GaN(0001), with NH2 on three in four of the top Ga atoms and NH3 on the rest, after replacing 1.0 NH2 per nm² by F (1.05 nm² cell) was studied in HSE06//r²SCAN+rVV10 (remark: the polar slab has an unscreened field), where its vacuum-level shift ΔE$_{vac}$ from the unmodified surface, with the slab-interior potential as reference equals 0.21 eV. hydroxylated monoclinic ZrO$_2$(-111), with 4.5 bridging OH per nm², after replacing 0.8 OH per nm² by F (A = 1.33 nm² per surface cell) was studied in r²SCAN+rVV10, where its vacuum-level shift ΔE$_{vac}$ from the unmodified surface, with the slab-interior potential as reference equals 0.33 eV. initially adsorbate-free monoclinic HfO$_2$(001) (restructured, HF uptake of 17.1 molecules nm⁻²) (A = 1.05 nm² per surface cell) was studied in RPBE//r²SCAN+rVV10 (remark: a rebuilt layer, which a real surface needn't reach), where its vacuum-level shift ΔE$_{vac}$ from the unmodified surface, with the slab-interior potential as reference equals -1.01 eV. Within rev-vdW-DF2//r²SCAN+rVV10, F/AlN(10-10) with 8.6 F atoms nm⁻² adsorbed on the originally clean surface (A = 0.93 nm² per surface cell) (remark: a rebuilt layer, which a real surface needn't reach) is found to have a vacuum-level shift ΔE$_{vac}$ from the unmodified surface, with the slab-interior potential as reference of 1.66 eV. Within HSE06//r²SCAN+rVV10, β-Si$_3$N$_4$(0001) with surface densities of 6.0 nm⁻² NH$_2$ and 6.0 nm⁻² NH, following replacement of 4.0 nm⁻² NH$_2$ with Cl (A = 1.50 nm² per surface cell) is found to have a vacuum-level shift ΔE$_{vac}$ from the unmodified surface, with the slab-interior potential as reference of 1.60 eV. Within rev-vdW-DF2//r²SCAN+rVV10, silicon (100)-(2×1) whose dimers each hold one OH and one hydrogen, all OH on the same side of the row, after 1.7 OH per nm² are replaced by chlorine (A = 1.18 nm² per surface cell) (remark: r2SCAN+rVV10 missed its lab check on level shifts) is found to have a vacuum-level shift ΔE$_{vac}$ from the unmodified surface, with the slab-interior potential as reference of 0.60 eV. Within HSE06//r²SCAN+rVV10, surface-hydroxylated hexagonal La$_2$O$_3$(0001) with a rearranged, OH-bearing structure, after adsorption of 3.3 × 10¹⁴ HF molecules/cm² (A = 1.20 nm² per surface cell) (remark: a rebuilt layer, which a real surface needn't reach) is found to have a vacuum-level shift ΔE$_{vac}$ from the unmodified surface, with the slab-interior potential as reference of 0.38 eV. Within RPBE//r²SCAN+rVV10, a rearranged form of fluorinated rutile TiO2(110), with terminal F and bridging F, after adsorbing 0.9 HF per nm² (1.15 nm² cell) (remark: sensitive to the slab's thickness) is found to have a vacuum-level shift ΔE$_{vac}$ from the unmodified surface, with the slab-interior potential as reference of -0.05 eV. Within RPBE//r²SCAN+rVV10, Al$_2$O$_3$ (amorphous, initially bare) after 2-for-1 substitution of F for O at 2.7 O sites per square nanometer (A = 1.11 nm² per surface cell) (remark: a rebuilt layer, which a real surface needn't reach; one patch of a glass that a learned potential made; the slab may be too thin) is found to have a vacuum-level shift ΔE$_{vac}$ from the unmodified surface, with the slab-interior potential as reference of 1.24 eV. Within RPBE//r²SCAN+rVV10, a restructured amorphous InGaZnO$_4$ surface bearing OH groups following uptake of 3.4 HF per nm² (A = 1.16 nm² per surface cell) (remark: a rebuilt layer, which a real surface needn't reach; one patch of a glass that a learned potential made) is found to have a vacuum-level shift ΔE$_{vac}$ from the unmodified surface, with the slab-interior potential as reference of 0.57 eV. α-cristobalite SiO2(101) with 4.9 single silanols per nm², after replacing 3.7 OH per nm² by F (1.63 nm² cell) was studied in HSE06//r²SCAN+rVV10, where its vacuum-level shift ΔE$_{vac}$ from the unmodified surface, with the slab-interior potential as reference equals 0.70 eV. Within rev-vdW-DF2//r²SCAN+rVV10, initially clean MgO(100) with 11.4 nm⁻² of O replaced, each by 2 F (A = 1.41 nm² per surface cell) (remark: a rebuilt layer, which a real surface needn't reach; the slab may be too thin) is found to have a vacuum-level shift ΔE$_{vac}$ from the unmodified surface, with the slab-interior potential as reference of 0.96 eV. the reconstructed clean β-Ga$_2$O$_3$(010) surface after adsorption of 2.9 HF molecules per nm² (A = 1.37 nm² per surface cell) was studied in HSE06//r²SCAN+rVV10 (remark: a rebuilt layer, which a real surface needn't reach), where its vacuum-level shift ΔE$_{vac}$ from the unmodified surface, with the slab-interior potential as reference equals -1.38 eV. the initially clean wurtzite ZnO(10-10) surface after adsorption of 3.0 HF molecules per nm² (A = 1.34 nm² per surface cell) was studied in r²SCAN+rVV10, where its vacuum-level shift ΔE$_{vac}$ from the unmodified surface, with the slab-interior potential as reference equals 1.13 eV. Within r²SCAN+rVV10, initially clean Ge(100)-p(2×2) with buckled dimers after adsorption of 18.8 O atoms per nm² (A = 1.28 nm² per surface cell) (remark: a rebuilt layer, which a real surface needn't reach; this method missed its lab check on level shifts) is found to have a vacuum-level shift ΔE$_{vac}$ from the unmodified surface, with the slab-interior potential as reference of 1.01 eV. fluorinated bixbyite In2O3(111), with 3.4 bridging F per nm², after adsorbing 3.4 HF per nm² (1.78 nm² cell) was studied in r²SCAN+rVV10 (remark: a rebuilt layer, which a real surface needn't reach), where its vacuum-level shift ΔE$_{vac}$ from the unmodified surface, with the slab-interior potential as reference equals 0.18 eV.